{"formula": "PbSnZnTe3", "sg": "I4mm", "xc": "r2SCAN+SOC", "computed E_gap [eV]": 0.00}
{"formula": "trigonal CuNiRh4", "sg": "No. 156", "xc": "SCAN", "remark": "doubtful: the cell isn't fully relaxed", "computed E_gap [eV]": 0.00}
{"formula": "rhombohedral Al3AsGa4P6", "sg": "No. 160", "case": "lattice parameters set to In4Al3P6As values", "xc": "HSE06", "computed E_gap [eV]": 1.68}
{"formula": "PtCu3", "sg": "Pm-3m", "case": "+2% biaxial strain in the (110) plane", "xc": "WC", "computed E_gap [eV]": 0.00, "lab value": "unstrained PtCu3 (ordered L1_2, Pm-3m): band gap 0 eV (metallic, no gap)"}